Calculated properties

formula & space group & observed & theory & result \\
\hline
PdPb2Br6 & P21/c, No. 14 & - & r2SCAN+rVV10 & crystallographic density Dx 6.35 g/cm3; cohesive energy (E_coh) 3.01 eV atom⁻¹ \\
Ni2Pr2Ca & P4/mbm, No. 127 & - & r²SCAN & crystallographic density Dx 5.98 g/cm3; formation energy ΔEcp relative to the most competing phases 72 meV/atom; D(EF) 0.85 per eV per atom \\
AuPt2Mg & P2/m, No. 10 & - & r²SCAN & crystallographic density Dx 15.93 g/cm3; formation energy ΔEcp relative to the most competing phases 116 meV/atom; cohesive energy (E_coh) 4.56 eV atom⁻¹; D(EF) 0.40 per eV per atom \\
CuZrSiAs & P4/nmm, No. 129 & - & r²SCAN & crystallographic density Dx 6.63 g/cm3; formation energy ΔEcp relative to the most competing phases 15 meV/atom; cohesive energy (E_coh) 4.95 eV atom⁻¹; D(EF) 0.16 per eV per atom \\
LuRbSe2 & R-3m, No. 166 & - & r2SCAN+rVV10 & crystallographic density Dx 5.98 g/cm3; formation energy ΔEcp relative to the most competing phases -189 meV/atom; cohesive energy (E_coh) 4.66 eV atom⁻¹ \\
CuAl2-type Mo2B & - & density = 9.2 g/cm³ (tetragonal, 298 K) & r2SCAN+rVV10 & crystallographic density Dx 9.29 g/cm3; formation energy ΔEcp relative to the most competing phases 23 meV/atom; cohesive energy (E_coh) 6.44 eV atom⁻¹; D(EF) 0.66 per eV per atom \\
Pb2Pd2Ge & I4/mmm, No. 139 & - & r2SCAN+rVV10 & crystallographic density Dx 11.36 g/cm3; formation energy ΔEcp relative to the most competing phases 115 meV/atom; cohesive energy (E_coh) 4.04 eV atom⁻¹; D(EF) 0.42 per eV per atom \\
ZrHfO2 & P-6, No. 174 & - & r²SCAN & crystallographic density Dx 9.93 g/cm3; formation energy ΔEcp relative to the most competing phases 48 meV/atom; cohesive energy (E_coh) 7.27 eV atom⁻¹ \\
cubic MoLiCsO4 & - & - & r²SCAN & crystallographic density Dx 3.19 g/cm3; formation energy ΔEcp relative to the most competing phases 75 meV/atom; cohesive energy (E_coh) 5.00 eV atom⁻¹ \\
Ba4La2NiO8 & I4/mmm & - & r²SCAN & crystallographic density Dx 6.38 g/cm3; formation energy ΔEcp relative to the most competing phases 65 meV/atom; cohesive energy (E_coh) 5.71 eV atom⁻¹ \\
chalcostibite-type CuSbSe2 & - & - & r2SCAN+rVV10 & crystallographic density Dx 6.06 g/cm3; formation energy ΔEcp relative to the most competing phases -9 meV/atom; cohesive energy (E_coh) 3.33 eV atom⁻¹ \\
TaCoTe2 & P3m1, No. 156 & - & r²SCAN & crystallographic density Dx 8.34 g/cm3; formation energy ΔEcp relative to the most competing phases -81 meV/atom; cohesive energy (E_coh) 4.71 eV atom⁻¹ \\